Simulation summary

When Ni(NH$_{3}$)$_{2}$I$_{2}$ [Imm2] is calculated with r2SCAN+rVV10, the largest atomic magnetic moment is 1.44 μ_B, the spontaneous magnetization is 0.00 T and the energetic preference for ferromagnetism over the lowest-lying alternative ordering is -111.1 meV per magnetic atom.

When NaV$_{2}$SiO$_{6}$ [Cc] is calculated with r2SCAN+U, the largest atomic magnetic moment is 1.49 μ_B, the spontaneous magnetization is 0.31 T and the energetic preference for ferromagnetism over the lowest-lying alternative ordering is 15 meV per magnetic atom.

We ran r2SCAN+U on Ni$_{8}$O$_{9}$ [P$\bar{1}$] (remark: the magnetic order is undecided) and found that its largest atomic magnetic moment is 1.67 μ_B, its spontaneous magnetization is 0.44 T, its modulus of the electron spin polarization P(E$_{F}$) is 100 % and its energetic preference for ferromagnetism over the lowest-lying alternative ordering is -10.9 meV per magnetic atom.

When MgTi$_{2}$O$_{4}$ [R3m] is calculated with r²SCAN, the largest atomic magnetic moment is 0.63 μ_B, the spontaneous magnetization is 0.00 T, the modulus of the electron spin polarization P(E$_{F}$) is 0.0 % and the energetic preference for ferromagnetism over the lowest-lying alternative ordering is -10.9 meV per magnetic atom.

We ran r2SCAN+U on Mn$_{2}$HF$_{3}$ [Cc] and found that its largest atomic magnetic moment is 4.05 μ_B, its spontaneous magnetization is 0.00 T and its energetic preference for ferromagnetism over the lowest-lying alternative ordering is -30 meV per magnetic atom.

We ran r²SCAN on huntite-type YFe$_{3}$(BO$_{3}$)$_{4}$ [R32] and found that its largest atomic magnetic moment is 3.95 μ_B, its spontaneous magnetization is 0.00 T and its energetic preference for ferromagnetism over the lowest-lying alternative ordering is -38 meV per magnetic atom.

We ran r²SCAN on Rb4ZnFe2GeS8 [P2] and found that its largest atomic magnetic moment is 2.94 μ_B and its spontaneous magnetization is 0.16 T.

When GdRhS$_{2}$ [P4/mmm] is calculated with PBE, the largest atomic magnetic moment is 6.85 μ_B, the spontaneous magnetization is 0.00 T, the modulus of the electron spin polarization P(E$_{F}$) is 0.0 % and the energetic preference for ferromagnetism over the lowest-lying alternative ordering is -1 meV per magnetic atom.

We ran r2SCAN+U on Bi$_{2}$FeAlO$_{6}$ [R3] and found that its largest atomic magnetic moment is 3.95 μ_B, its spontaneous magnetization is 0.00 T and its energetic preference for ferromagnetism over the lowest-lying alternative ordering is -11 meV per magnetic atom.

When ReMnSi [P-3m1] is calculated with r²SCAN, the largest atomic magnetic moment is 3.03 μ_B, the spontaneous magnetization is 0.04 T, the modulus of the electron spin polarization P(E$_{F}$) is 62 % and the energetic preference for ferromagnetism over the lowest-lying alternative ordering is -165 meV per magnetic atom.

We ran r2SCAN+rVV10 on NbVF$_{6}$ [R$\bar{3}$] and found that its largest atomic magnetic moment is 2.10 μ_B, its spontaneous magnetization is 0.44 T and its energetic preference for ferromagnetism over the lowest-lying alternative ordering is 7 meV per magnetic atom.

We ran r²SCAN on ZnMnN$_{2}$ [I$\bar{4}$2d] and found that its largest atomic magnetic moment is 2.59 μ_B, its spontaneous magnetization is 0.78 T, its modulus of the electron spin polarization P(E$_{F}$) is 97 % and its energetic preference for ferromagnetism over the lowest-lying alternative ordering is 22 meV per magnetic atom.

We ran r²SCAN on CrBeB [Cmcm] and found that its largest atomic magnetic moment is 0.89 μ_B, its spontaneous magnetization is 0.46 T, its modulus of the electron spin polarization P(E$_{F}$) is 85 % and its energetic preference for ferromagnetism over the lowest-lying alternative ordering is 12 meV per magnetic atom.

We ran r²SCAN on Fe$_{7}$ZnC [I$\bar{4}$m2] and found that its largest atomic magnetic moment is 3.06 μ_B, its spontaneous magnetization is 2.03 T, its modulus of the electron spin polarization P(E$_{F}$) is 31 % and its energetic preference for ferromagnetism over the lowest-lying alternative ordering is 155 meV per magnetic atom.

We ran r²SCAN on Ag2XeF6 [Cmce] and found that its largest atomic magnetic moment is 0.45 μ_B, its spontaneous magnetization is 0.00 T and its energetic preference for ferromagnetism over the lowest-lying alternative ordering is -74 meV per magnetic atom.

When Ca$_{4}$Hg$_{3}$Fe$_{2}$O$_{10}$ [R$\bar{3}$m] is calculated with PBEsol, the largest atomic magnetic moment is 3.09 μ_B and the spontaneous magnetization is 0.00 T.

We ran r2SCAN+U on Fe2O2(SO4) [R3m] and found that its largest atomic magnetic moment is 3.83 μ_B, its spontaneous magnetization is 0.00 T and its energetic preference for ferromagnetism over the lowest-lying alternative ordering is -203 meV per magnetic atom.

When K$_{2}$IrF$_{6}$ [P$\bar{3}$m1] is calculated with PBE, the largest atomic magnetic moment is 0.49 μ_B, the spontaneous magnetization is 0.08 T, the modulus of the electron spin polarization P(E$_{F}$) is 100 % and the energetic preference for ferromagnetism over the lowest-lying alternative ordering is 8 meV per magnetic atom.

We ran r2SCAN+U on CaNi(SeO$_{3}$)$_{2}$ [C2/c] (remark: the magnetic order is undecided) and found that its largest atomic magnetic moment is 1.71 μ_B, its spontaneous magnetization is 0.15 T and its energetic preference for ferromagnetism over the lowest-lying alternative ordering is -0.1 meV per magnetic atom.

We ran r2SCAN+U on CrSnF$_{6}$ [I4/mmm] and found that its largest atomic magnetic moment is 3.14 μ_B, its spontaneous magnetization is 0.35 T and its energetic preference for ferromagnetism over the lowest-lying alternative ordering is 3 meV per magnetic atom.

When AgCuF4 [P-1] is calculated with r²SCAN, the largest atomic magnetic moment is 0.68 μ_B, the spontaneous magnetization is 0.00 T and the energetic preference for ferromagnetism over the lowest-lying alternative ordering is -112 meV per magnetic atom.

When Cs$_{6}$Fe$_{2}$Cl$_{7}$F$_{5}$ [P4/mmm] is calculated with r2SCAN+U+rVV10, the largest atomic magnetic moment is 4.06 μ_B and the spontaneous magnetization is 0.00 T.

When Cr$_{2}$GeC MAX phase [P6$_{3}$/mmc] is calculated with PBE, the largest atomic magnetic moment is 0.74 μ_B, the spontaneous magnetization is 0.00 T, the modulus of the electron spin polarization P(E$_{F}$) is 0.0 % and the energetic preference for ferromagnetism over the lowest-lying alternative ordering is -18 meV per magnetic atom.

We ran r2SCAN+rVV10 on CsCrI$_{3}$ [Pbcn] and found that its largest atomic magnetic moment is 3.67 μ_B, its spontaneous magnetization is 0.00 T and its energetic preference for ferromagnetism over the lowest-lying alternative ordering is -9 meV per magnetic atom. When it is measured, the ordered moment is 3.16 μB (β, for Cr, 1.2 K, neutron diffraction).